Calculated properties

ZnO(0001) (wurtzite, hydroxylated, 5.6 bridging OH/nm²), Cl atom (bonded to Zn of the surface) of reacted SiH2Cl2 (split into ClH2Si (on O) and Cl (on Zn)), surface coverage 0.92 nm⁻²; HSE06 ΔSCF on r2SCAN+rVV10 geometries (remark: not checked against measurements; the slab has an unscreened polarization field; other products may be lower); ΔBE(Cl 2p3/2) vs. Cl bonded to Si in SiH<sub>2</sub>Cl<sub>2</sub>(g) -4.97 eV
clean Si-Co-Si trilayer-terminated CoSi<sub>2</sub>(111), Cl atom (bonded to Ta, and to Si of the surface; one of 2 alike) of intact adsorbed TaCl5, surface coverage 0.91 nm⁻²; r2SCAN ΔSCF on r2SCAN+rVV10 geometries (remark: not checked against measurements; at best metastable, as a reacted form is lower); ΔE<sub>B</sub>(Cl 2p3/2) + Φ(adsorbate-free surface), relative to the average over 5 Cl bonded to Ta in gaseous TaCl<sub>5</sub> -1.74 eV; initial-state part of the Cl 2p3/2 shift (relative to Cl bonded to Ta in gaseous TaCl5, a mean over 5 such atoms, after adding the adsorbate-free surface's work function) 0.64 eV; final-state (screening) part of the Cl 2p3/2 shift (relative to Cl bonded to Ta in gaseous TaCl5, a mean over 5 such atoms, after adding the adsorbate-free surface's work function) -2.38 eV
Si(100)-(2×1) with two F atoms per dimer, one at each end, Cl atom (bonded to Al) of intact adsorbed AlMe2Cl, surface coverage 0.85 nm⁻²; HSE06 ΔSCF on r2SCAN+rVV10 geometries (remark: not checked against measurements; at best metastable, as a reacted form is lower); Cl 2p3/2 CLS relative to Cl bonded to Al in gas-phase dimethylaluminium chloride -0.96 eV
bare amorphous Al2O3, Cl atom (bonded to Ti, and to Al of the surface; one of 2 alike) of intact adsorbed TiCl4, coverage 0.90 per nm²; r2SCAN ΔSCF on r2SCAN+rVV10 geometries (remark: not checked against measurements; one small patch, and a learned potential made the glass; at best metastable, as a reacted form is lower); ΔBE(Cl 2p3/2) vs. Cl bonded to Ti in TiCl<sub>4</sub>(g) -0.69 eV; Cl 2p3/2 binding-energy shift excluding final-state relaxation, relative to Cl bound to Ti in gaseous TiCl<sub>4</sub> -0.08 eV; final-state component ΔE<sub>final</sub> of the Cl 2p3/2 shift from Cl bonded to Ti in TiCl<sub>4</sub> gas -0.61 eV
bare (001) surface of monoclinic HfO<sub>2</sub>, Cl atom (bonded to Ta, and to Hf of the surface; Cl-Ta 2.40 Å, Cl-surface Hf 2.85 Å) of intact adsorbed TaCl5, surface coverage 0.95 nm⁻²; r2SCAN ΔSCF on r2SCAN+rVV10 geometries (remark: not checked against measurements; the surface is metastable, as it has a lower form; at best metastable, as a reacted form is lower); Cl 2p3/2 binding energy shift with respect to the mean Cl bonded to Ta in the free TaCl<sub>5</sub> molecule (5 atoms) -1.17 eV; initial-state contribution to the Cl 2p3/2 XPS shift relative to Cl bonded to Ta in the isolated TaCl<sub>5</sub> molecule, averaged over 5 such atoms 0.02 eV; chlorine 2p3/2 shift, final-state (screening) part, relative to Cl bonded to Ta in gaseous TaCl<sub>5</sub>, averaged over 5 such atoms -1.19 eV
W(110), with half a layer of O in threefold hollows (2×1), Cl atom (bonded to 3 W of the surface) of the adsorbed product of the step MoO2Cl2 → MoO2Cl* + Cl*, coverage 0.88 per nm²; RPBE ΔSCF on r2SCAN+rVV10 geometries (remark: not checked against measurements; the product may have lower forms); Cl 2p3/2 BE shift (after adding the work function of the surface without adsorbates, reference: Cl attached to Mo in MoO<sub>2</sub>Cl<sub>2</sub> vapor) -2.31 eV
bare Co(0001) slab, Cl atom (bonded to B, and to Co of the surface; one of 3 alike) of intact adsorbed BCl3, surface coverage 1.19 nm⁻²; RPBE ΔSCF on r2SCAN+rVV10 geometries (remark: not checked against measurements; at best metastable, as a reacted form is lower); Cl 2p3/2 BE shift (after adding the work function of the surface without adsorbates, reference: Cl attached to B in BCl<sub>3</sub> vapor) -2.83 eV
α-quartz SiO2(10-10) with 7.6 vicinal silanols per nm², Cl atom (bonded to Al) of intact adsorbed AlCl3, coverage 0.76 per nm²; r2SCAN ΔSCF on r2SCAN+rVV10 geometries (remark: not checked against measurements); ΔBE(Cl 2p3/2) vs. Cl bonded to Al in AlCl<sub>3</sub>(g) -1.67 eV; Cl 2p3/2 binding-energy shift excluding final-state relaxation, relative to Cl bound to Al in gaseous AlCl<sub>3</sub> -0.98 eV; final-state component ΔE<sub>final</sub> of the Cl 2p3/2 shift from Cl bonded to Al in AlCl<sub>3</sub> gas -0.69 eV
bare Cu(111) slab, Cl atom (in Cl4Ta; bonded to Ta, and to Cu of the surface; one of 3 alike) of the adsorbed product of the step TaCl5 → TaCl4* + Cl*, surface coverage 1.14 nm⁻²; RPBE ΔSCF on r2SCAN+rVV10 geometries (remark: not checked against measurements; the product may have lower forms); ΔE<sub>B</sub>(Cl 2p3/2) + Φ(adsorbate-free surface), relative to the average over 5 Cl bonded to Ta in gaseous TaCl<sub>5</sub> -2.57 eV
hydroxylated m-ZrO<sub>2</sub>(-111) slab with 4.5 bridge-bonded OH per nm² of surface, Cl atom (in Cl4Ta; bonded to Ta, and to Zr of the surface; accepting an H bond from O; Cl-Ta 2.63 Å, Cl-surface Zr 2.75 Å) of the adsorbed product of the step O-H* + TaCl5 → O-TaCl4* + HCl, surface coverage 0.75 nm⁻²; r2SCAN ΔSCF on r2SCAN+rVV10 geometries (remark: not checked against measurements; the product may have lower forms); Cl 2p3/2 binding energy shift with respect to the mean Cl bonded to Ta in the free TaCl<sub>5</sub> molecule (5 atoms) -2.87 eV; initial-state contribution to the Cl 2p3/2 XPS shift relative to Cl bonded to Ta in the isolated TaCl<sub>5</sub> molecule, averaged over 5 such atoms -1.86 eV; chlorine 2p3/2 shift, final-state (screening) part, relative to Cl bonded to Ta in gaseous TaCl<sub>5</sub>, averaged over 5 such atoms -1.01 eV
(111) surface of iridium with 25% of its fcc hollows occupied by oxygen in a 2×2 superstructure, Cl atom (in Cl4Mo; bonded to Mo, and to Ir of the surface; Cl-Mo 2.50 Å, Cl-surface Ir 2.40 Å; one of 2 alike) of reacted MoCl5 (split into Cl4Mo (on Ir and O) and Cl (on Ir)), surface coverage 0.98 nm⁻²; r2SCAN ΔSCF on r2SCAN+rVV10 geometries (remark: not checked against measurements; other products may be lower); Cl 2p3/2 BE shift (after adding the work function of the surface without adsorbates, reference: Cl attached to H in HCl vapor) -3.61 eV; Cl 2p3/2 BE shift, initial-state part (adsorbate-free surface WF added, reference: Cl bonded to H in gas-phase HCl) 0.89 eV; electronic relaxation part of the work-function-corrected chlorine 2p3/2 XPS shift vs. Cl attached to H in HCl vapour (Φ of the adsorbate-free surface added) -4.50 eV
amorphous Ta2O5 with 4.7 OH per nm², Cl atom (no bond to the surface; accepting 3 H bonds from O) of reacted SiMe3Cl (split into C3H9Si (on O) and Cl (with no bond to the surface)), coverage 0.79 per nm²; HSE06 ΔSCF on r2SCAN+rVV10 geometries (remark: not checked against measurements; one small patch, and a learned potential made the glass; the surface is metastable, as it has a lower form; other products may be lower); shift in chlorine 2p3/2 binding energy from that of chlorine bonded to silicon in trimethylchlorosilane (TMCS) vapor -3.31 eV